Calculations on Sr2HgTe2 (P4/nmm) with r²SCAN+rVV10 yield a computed energy gap of 0.8 eV.

With r²SCAN, we obtain for the (101) facet of SmAu2Si2 (I4/mmm) a WF of 3.3 eV.